Crystal, Theory, Remark, Result
gas-phase reaction BCl2(O2CH) → BCl2 + O2CH, ωB97M(2)//PBE0-D3(BJ), not checked against measurements, BDE_298 546.1 kJ mol⁻¹
gas-phase reaction Ge(NEt2)4 + HF → GeF(NEt2)3 + HNEt2, transition-state theory on PBE0-D3(BJ), not checked against measurements; the reactants first form a complex; the barrier from the reactants' complex may be much higher, log10 of the pseudo-first-order rate coefficient (s⁻¹) at 200 °C under 100 Pa of the co-reactant 1.2; log10 of the pseudo-first-order rate coefficient (s⁻¹) at 300 °C under 100 Pa of the co-reactant 1.3; log10 of the pseudo-first-order rate coefficient (s⁻¹) at 400 °C under 100 Pa of the co-reactant 1.4